PBEsol, quasi-harmonic to first order gives RhIrO4 (space group P21/c, monoclinic) a mean linear thermal expansion at 300 K by PBEsol of 3.8 10⁻⁶/K, a mean linear thermal expansion from 300 to 1000 K by PBEsol of 5.4 10⁻⁶/K, a mean Grüneisen parameter at 300 K by PBEsol of 1.08 and a thermal pressure coefficient at 300 K by PBEsol of 3.03 MPa/K.
PBEsol, quasi-harmonic to first order predicts that NaRhS2 (space group R-3m) has a mean linear thermal expansion at 300 K by PBEsol of 13.9 10⁻⁶/K, a mean linear thermal expansion from 300 to 1000 K by PBEsol of 14.8 10⁻⁶/K, a mean Grüneisen parameter at 300 K by PBEsol of 1.27 and a thermal pressure coefficient at 300 K by PBEsol of 2.71 MPa/K.